First-principles data

| formula | space group | case | functional | remark | result |
|---|---|---|---|---|---|
| Li2Mn2TiSe6 | P-31m | - | r2SCAN | - | atomic volume 20.2 Å^3/atom |
| Sc4AgZn2Al | R-3m | (10-10) surface, 4.1 Å film | HSE06 | doubtful: it includes the strain energy of another functional's geometry | specific surface energy 1.50 J/m^2 |